DFT results

Q: What does DFT-LDA give for intermetallic NbMnAl (P63/mmc)?
A: The N(E) within ~0.2 eV of E_F is 0.783 states/eV per atom, the spin polarization P close to the Fermi level is -32.04 %, the polycrystalline shear modulus in the Voigt-Reuss-Hill approximation is 62.85 GPa, the Young's modulus (Voigt–Reuss–Hill average) is 167.8 GPa, the elastic stiffness constant C11 is 268.1 GPa and the elastic stiffness constant C12 is 144.5 GPa.

Q: What does DFT-LDA give for intermetallic PuIn3 (P4/mmm) (ε_biax = +2.4% in the (001) plane) (remark: not the ground state)?
A: The net spin moment is 0.0 Bohr magnetons per atom.

Q: What does HISS give for Pt2Cu2Al (R-3m)?
A: The atomic volume is 14 Å3/atom.

Task: estimate the HSE06+D3 result for C4H12Br4FeP (F-43m) (ε_biax = -1% in the (001) plane).
Answer: atomic volume 15 Å3/atom

Task: estimate the HSE06+D3(BJ) result for C10H10Cl4N2Pt (C2/m) (pressure: 2 GPa).
Answer: min. optical phonon freq. at Γ (imag. as negative) 57.48 cm⁻¹

Q: What does r2SCAN meta-GGA give for ZnNa2SiS4 (Pc) (with the lattice vectors of Ag2ZnSiS4)?
A: The mean NN distance is 2.253 Å and the mean bond length between the Na site and its 4 nearest neighbours is 2.624 Å.

Q: What does MVS give for ordered Cd0.25Zn0.75S0.5Te0.5 (R3m)?
A: The theoretical lowest direct band-gap energy E_dir is 0.915 eV.

Task: estimate the MACE-MPA-0 (machine-learned potential) result for the lithium aluminum lead oxide LiAlPb2O6 (P-31m).
Answer: polycrystalline shear modulus in the Voigt-Reuss-Hill approximation 61.07 GPa, Young's modulus (Voigt–Reuss–Hill average) 158.9 GPa, elastic stiffness constant C11 243.7 GPa, elastic stiffness constant C12 115.7 GPa, elastic stiffness constant C13 64.10 GPa and elastic stiffness constant C33 228.1 GPa

Q: What does evGW0@r2SCAN give for LaSH (P-6m2) (pressure: 6 GPa)?
A: The theoretical lowest direct band-gap energy E_dir is 4.197 eV.

Task: estimate the DFT (PBEsol) result for intermetallic Ba2PtFeZn6 (Fm-3m) (pressure: 2 GPa).
Answer: atomic volume 21 Å3/atom

Q: What does DFT-LDA give for the yttrium iron carbide YFeC2 (Cc)?
A: The theoretical band-gap energy is 0.0 eV.

Q: What does LAK give for the beryllium manganese sulfide BeMnS2 (I-42d) (pressure: 4.5 GPa) (remark: doubtful)?
A: The average electron effective mass is 2.39 m₀.